Simulation summary

Ca6Mg2O [Fm-3m], (111) surface, 17.5 Å film by HSE06 -> calculated energy gap 0.00 eV
La5Au [No. 123], Zr incorporated on the La sublattice (next to 12 La), 1 in 20 by r2SCAN -> electronic DOS in a window of about ±0.4 eV centered on the Fermi energy 1.254 states/eV per atom
Fe2Co2Ni [No. 107] by HSE06 -> calculated energy gap 0.00 eV
Zr4GaCo [No. 97] by r2SCAN -> volume per atom 19.2 Å^3/atom